Computed values

With TM, we obtain for CuAgS6 (C2/m, monoclinic) (remark: doubtful: it includes the strain energy of another functional's geometry) a formation energy per atom of -0.02 eV per atom.
With AM05, we obtain for a (001) film of MgV5Ru6 (about 13 Å thick ({110} on the underlying cubic axes), with Os for the outermost Ru) a density of states within about 0.2 eV of the Fermi energy of 0.782 states/eV per atom.